Computed values

According to r2SCAN+U, Fr2RbMoF6 [Fm-3m] has a nearest neighbours (Mo–F) of 2.07 Å, a nearest neighbours (Rb–F) of 2.68 Å and a nearest neighbours (Fr–F) of 3.37 Å.